Computed values

| Crystal | Case | Method | Remark | Result |
|---|---|---|---|---|
| CoCl2(10-14) with one added CoCl2 unit | reaction Co* + Cl* + CH4(g) → Co(CH3)* + HCl(g) at the added Co atom (originally bonded to 4 Cl), 1.49 nm² cell | RPBE//r²SCAN+rVV10 | not checked against measurements; another spin state is close in energy; its electronic state is in doubt | ligand-uptake reaction energy 1.69 eV |
| the aqueous cleavage of the Sn-O bond of Sn(OH)3-OSn(OH)2CH3 (a cluster model of a tin-oxo resist) by H2O2 (keeping its O-O bond) | 3 further explicit waters, etchant at 1 mol/L, a path on which the metal first binds the new group | ωB97M-V/SMD//B3LYP-D4 | this method missed its lab check; includes the metal's uptake of water; the metal may hold too few waters; forms with a further bridge, which can be much lower, were left out | electronic energy of the entrance-channel complex relative to the separated-reactant asymptote -110.8 kJ mol⁻¹; electronic energy ΔE of the first TS (formation of the tin-oxygen bond) with the isolated reactants as zero -79.7 kJ mol⁻¹; electronic energy ΔE of intermediate 1 (bond unbroken, new ligand other than H₂O on the metal centre) with respect to the free reactants -116.3 kJ mol⁻¹; ΔE(TS2, 2 H transfers) relative to separated reactants -94.1 kJ mol⁻¹; electronic energy, with respect to the isolated reactants, of the second intermediate with the bond unbroken and a new group other than H2O bound to the metal centre -109.9 kJ mol⁻¹; electronic energy of the tin–oxygen bond cleavage transition state (TS3) referenced to the infinitely separated reactants -83.6 kJ mol⁻¹ |
| amorphous Al2O3 on amorphous InGa3Zn2O8 | O atom (bonded to 2 Ga at 1.88 to 2.13 Å, 1 Al at 1.94 Å and 1 In at 2.42 Å; 2.8 Å from the defect's centre; 0.2 Å into the amorphous InGa3Zn2O8 from the interface) at an O vacancy with added Cl (charge +1; 0.8 Å into the amorphous InGa3Zn2O8 from the interface) in a stack | PBEsol ΔSCF on HSE06 geometries | atoms' shifts narrowly missed their lab check; one small model of the interface | ΔBE(O 1s) vs. the interior mean of defect-free amorphous InGa₃Zn₂O₈ 0.81 eV; O 1s binding energy shift due to initial-state effects, relative to the line averaged over the interior of the amorphous InGa₃Zn₂O₈ before the defect is introduced 0.77 eV; ΔBE(O 1s), final-state component, w.r.t. avg. BE inside defect-free a-InGa₃Zn₂O₈ 0.04 eV |
| gas-phase DEA channel Ru(PF₃)₃ + e⁻ → Ru(PF₃)₂⁻ + PF₃ | - | B2GP-PLYP-D3(BJ)//ωB97X-D3(BJ) | not checked against measurements; a ground state's spin is unsure | 0 K thermochemical limit for the reaction -0.16 eV |
| second intermediate in the aqueous cleavage of the Sn-O bond of Sn(OH)3-OSn(OH)3 (a cluster model of SnO2) by F⁻ | 6 further explicit waters, etchant at 1 mol/L, a path on which the metal first binds the new group; at this point: with the bond whole and a new group other than water on the metal | B3LYP-D4/C-PCM | - | r(Sn–O_leaving) 2.363 Å; tin–fluorine distance in the new bond 2.023 Å; angle θ between the newly formed bond and the bond to the leaving group (LG) 179 degrees |
| inward diffusion of O at the ferromagnetic Co(0001) surface | 2.1 O/nm², most stable surface site → most stable subsurface site within the top 2.15 Å | r²SCAN+rVV10 + harmonic transition-state theory on rescaled rev-vdW-DF2 geometries and vibrations | - | log₁₀ rate constant (s⁻¹) at 200 °C -16.8; log₁₀ rate constant (s⁻¹) at 300 °C -11.6; log₁₀ rate constant (s⁻¹) at 400 °C -8.0 |
| Si(100)-(2×1), with one Cl on each dimer atom | band of the Si-Cl stretch of Cl bonded to Si (mixed with the motion of the slab's own bonds; the lower in wavenumber of 2 such; 7 modes per cell), 1.2 nm² cell | rev-vdW-DF2 | - | average length of the stretching bonds 2.074 Å |
| RuCl₂(CO)₃* + Al* -> RuCl(CO)₃* + AlCl* on Ru (0001) | - | r²SCAN+rVV10//rev-vdW-DF2 | this method puts whole depositions too far uphill | ΔE_r (each adsorbed species calculated separately) -1.11 eV |
| H-covered 4H-SiC(0001̄) with bilayer steps, apart from the reacting sites | reaction SiH3* + H* → SiH2* + H2(g) (elimination from an adsorbed fragment; the group's H leaves with the other site's H) at two neighbouring atoms of a step's edge (Si-SiH3 and Si-H), lateral cell area of 2.62 nm² | transition-state theory on HSE06-D3(BJ)//r²SCAN+rVV10 with a ωB97M-V cluster correction | not checked against measurements | log₁₀ of the first-order rate constant for barrier crossing at 1100 °C, in s⁻¹ 2.4; log₁₀ of the first-order rate constant for barrier crossing at 1350 °C, in s⁻¹ 4.3; log₁₀ of the first-order rate constant for barrier crossing at 1600 °C, in s⁻¹ 5.6 |
| t-phase Hf₀.₅Zr₀.₅O₂ (space group P42/nmc) with 6.25 cation% Ti | epitaxially strained to the (001) plane of the polar phase at +1% biaxial strain, in its own lowest-energy orientation, single Hf₁₅Zr₁₅Ti₂O₆₄ SQS | r²SCAN+rVV10 | the tetragonal cell is distorted, and is tetragonal only on average | unit-cell volume per cation site 33.84 Å^3; σ_∥ (mean in-plane stress, tensile positive) 1.5 GPa |
| freestanding anatase (I41/amd) TiO₂ (112) slab with 3 cation layers | zero adsorbate coverage | r²SCAN+rVV10 | the same calculation in HSE06 missed its lab check; the k-mesh can miss a band edge | bulk-referenced ionization potential (average of the two surfaces) 8.19 eV |
| isolated slab with 6 metal-atom layers built from bulk P21/c HfO₂ in the (1̄11) orientation | Hf-site Dy doping in the outermost metal layer, 2 Dy and 1 vacant O site per 44 Å² of film, uncapped | r²SCAN+rVV10 | this method missed its lab check | segregation energy from the film's middle (negative if favorable) -1.205 eV per Dy |